Calculated properties

## BaCu$_2$S$_2$ [I4/mmm, #139]
DFT-r2SCAN results
density: 5.71 g/cm³
E$_{compound}$ − E$_{competing}$ phases: 12 meV/atom
cohesive energy: 4.26 eV per atom

## orthorhombic Sr$_2$ScGaO$_5$
DFT-r2SCAN results
r2SCAN high-frequency relative permittivity: 3.65

## Zn$_4$P$_6$N$_{12}$S [I$\bar{4}$3m, #217]
DFT-HSE06 results
computed electronic band gap: 5.83 eV

## Fe3Al2Si3O12 [Ia-3d]
r²SCAN+U results
density: 4.31 g/cm³
E$_{compound}$ − E$_{competing}$ phases: -2 meV/atom
measured: density = 4.315 g/cm³ (almandine, X-ray density, synthetic end member)

## YS2 [C2/m]
DFT-r2SCAN results
density: 3.69 g/cm³
E$_{compound}$ − E$_{competing}$ phases: 3 meV/atom
cohesive energy: 5.34 eV per atom
measured: YS2 (phase not stated): density = 4.35 g/cm³ (x-ray)

## TmHS [P$\bar{6}$m2, #187]
DFT-HSE06 results
remark: 4f levels left out
computed direct gap E$_g$^dir: 3.07 eV
computed E$_{gap}$ with SO coupling: 2.40 eV

## Sr$_2$CaHgHf$_2$ZrTiO$_{12}$ [P1, #1], temperature: 300
DFT-HSE06 results
largest principal value of the lattice thermal conductivity tensor at 300 K (HSE06): 1.69 W/mK
average isotopically pure lattice thermal conductivity at 300 K (BTE, HSE06): 1.51 W/mK
4ph share of the total scattering rate of heat-carrying phonons at 300 K (HSE06 phonon BTE): 16.1 %
phonon mean free path at 50% cumulative lattice thermal conductivity at 300 K (BTE, HSE06): 5.6 nm
κ$_L$ along a at 300 K (HSE06, BTE): 1.40 W/mK
HSE06-BTE κ$_l$ ∥ b at 300 K: 1.44 W/mK

## Li$_4$Al$_2$Ti$_5$Nb$_4$O$_{25}$ [P1, #1]
DFT-r2SCAN results
density: 3.89 g/cm³
E$_{compound}$ − E$_{competing}$ phases: 95 meV/atom
cohesive energy: 6.31 eV per atom